Computed values

## K4 Pt2 S2 Se1 Te1 (Cm)
HSE results
remark: doubtful
mean electron effective mass: 0.51 electron masses